Simulation summary

When the (110) surface of MoIr3Al2 (P4/mmm) (10.2 Å film) is calculated with r2SCAN+SOC, the D(E) averaged from about 0.2 eV below to about 0.2 eV above EF is 0.567 states/eV per atom.